Calculated properties

formula	symmetry	method	result
barium zirconium tin oxide (Ba4Zr3Sn5O20)	#166	r²SCAN	crystal density 6.51 g/cm3; E_coh per atom 5.80 eV per atom
NiAs2O6	P42/mnm	r²SCAN+U	crystal density 5.99 g/cm3; energy relative to the most stable decomposition products 79 meV/atom
hafnium molybdenum oxide (HfMo2O6)	#14	r²SCAN	crystal density 7.55 g/cm3; energy relative to the most stable decomposition products 24 meV/atom; E_coh per atom 6.50 eV per atom; DOS at EF 0.09 per eV per atom
Ga2TeSe2	#109	r²SCAN+rVV10	crystal density 4.98 g/cm3; energy relative to the most stable decomposition products -10 meV/atom; E_coh per atom 3.39 eV per atom